Computed values

| Compound | Symmetry | System | Functional | Result |
|---|---|---|---|---|
| CBrN | I4mm, #107 | at 2 GPa | PET-OMAD-S+D3(BJ) (machine-learned potential) | volume 20.6 Å³/atom |
| Zn2Cd3SSe4 | R3m, #160 | - | r²SCAN | lattice constant a 4.158 Å; lattice constant c 51.44 Å; density 5.278 g/cm³; mean distance to the nearest neighbour 2.516 Å |
| In8Rh4Co2SrBa | P2/m, #10 | - | GGA-PBEsol | volume 21.0 Å³/atom |
| Mo2InCsO8 | P-3m1, #164 | - | GGA-PBEsol | volume 20.0 Å³/atom |